DFT results

According to HSE06 hybrid DFT, monoclinic BaGa2Ge2O8 [P21/c, monoclinic] has a calculated smallest direct gap of 5.32 eV and a bandgap calculated with spin–orbit coupling (SOC) of 5.32 eV.

According to r2SCAN+rVV10, tetragonal La2NiSb4 [P-4m2, tetragonal] has a per-atom electron population of the occupied La(5d) states of 2.2, a centroid of the occupied La 5d PDOS (EF = 0) of -2.39 eV, a per-atom electron population of the occupied La(4f) states of 0.2, a centroid of the occupied La 4f PDOS (EF = 0) of -1.50 eV, a per-atom electron population of the occupied Ni(3d) states of 8.9 and a centroid of the occupied Ni 3d PDOS (EF = 0) of -1.89 eV.

According to r2SCAN meta-GGA, tetragonal Ga2Mg9Sr [I41/amd, tetragonal] has a Ga quadrupolar coupling magnitude of 12.8 MHz and a highest ν_NQR(Ga) of 7.16 MHz.

According to r2SCAN meta-GGA, Ti3AlB4 [Pmmm] has a per-atom electron population of the occupied Ti(3d) states of 2.9, a centroid of the occupied Ti 3d PDOS (EF = 0) of -2.76 eV, a per-atom electron population of the occupied Al(3p) states of 2.2, a centroid of the occupied Al 3p PDOS (EF = 0) of -3.83 eV, a per-atom electron population of the occupied B(2p) states of 2.6 and a centroid of the occupied B 2p PDOS (EF = 0) of -4.85 eV.

According to r2SCAN meta-GGA, ScTi2Co9 [R-3m] has a Sc atomic magnetic moment μ(Sc) of -0.34 Bohr magnetons and a Ti atomic magnetic moment μ(Ti) of -0.86 Bohr magnetons.

At the r2SCAN meta-GGA level, FeNiPtCu [I-4m2] shows a N_3d(EF) of Fe in states/(eV·Fe atom) of 0.51, a N_3d(EF) of Ni in states/(eV·Ni atom) of 0.44, a N_5d(EF) of Pt in states/(eV·Pt atom) of 0.21 and a N_3d(EF) of Cu in states/(eV·Cu atom) of 0.15.

At the r2SCAN meta-GGA level, Fr3Ru2O8 [R-3m] shows a mean Ru spin moment together with the spin it induces in its surroundings of 1.49 Bohr magnetons.

According to r2SCAN shifted to the HSE06 gap+SOC, Ba2ZnBiAs [P21/m] has a calculated absorption onset energy minus bandgap of 0.23 eV, an absorption threshold for vertical transitions at α = 10 μm⁻¹ of 1.38 eV, a direct-transition absorption coefficient α(589 nm) of 29 per μm and an ideal PCE at 0.5 μm absorber thickness (direct transitions only) of 16.6 %.

At the r2SCAN+rVV10 level, tetragonal BaCs2Se7U2 [I4/mmm, tetragonal] shows an electron effective mass m* of 5.50 mₑ.

According to r2SCAN meta-GGA, hexagonal C2MgSc4Te [P-6m2, hexagonal] has a main component Vzz of the EFG tensor at Mg of -1.22 ×10²¹ V/m², an EFG asymmetry parameter η at the Mg site of 0.00, a Mg quadrupolar coupling magnitude of 5.89 MHz, a highest ν_NQR(Mg) of 1.77 MHz, a main component Vzz of the EFG tensor at C of 0.47 ×10²¹ V/m² and an EFG asymmetry parameter η at the C site of 0.00.

At the r2SCAN meta-GGA level, orthorhombic IrNi3Y4 [Pmm2, orthorhombic] shows a Drude plasma frequency of 3.61 eV, a r.m.s. Fermi speed of 3.74 ×10⁵ m/s, a ρλ of 15.3 ×10⁻¹⁶ Ω m², a smallest intraband plasma frequency of 2.38 eV, a plasma frequency along the direction where it is highest of 4.22 eV and a best-axis ρλ of 11.6 ×10⁻¹⁶ Ω m².

According to r2SCAN meta-GGA, monoclinic AgLi2NpS4 [P2/m, monoclinic] has an electronic DOS at the Fermi energy of 0.23 per eV per atom.

According to r2SCAN+rVV10, orthorhombic Ag2GeHgS2Te2 [Fmm2, orthorhombic] has a density of 6.20 g/cc.

At the r2SCAN meta-GGA level, monoclinic Pd8TaZn2 [C2/m, monoclinic] shows an absorption cross section per unit volume of a small sphere in water from 400 to 700 nm of 11 μm²/μm³ and an absorption cross section per unit volume of a small sphere in water from 700 to 1350 nm of 4.1 μm²/μm³.

At the r2SCAN meta-GGA level, cubic AuCu4Gd [F-43m, cubic] shows a dip position in the reflection spectrum of 740 nm and a dip reflectivity R_dip of 38 %.

According to r2SCAN+rVV10, triclinic C15H9BrClF4IO3 [P-1, triclinic] has an average Bader volume per C atom of 9.6 Å^3, an average Bader volume per H atom of 6.0 Å^3, an average Bader volume per O atom of 16.0 Å^3, an average Bader volume per I atom of 30.7 Å^3, an average Bader volume per Br atom of 37.1 Å^3 and an average Bader volume per Cl atom of 32.6 Å^3.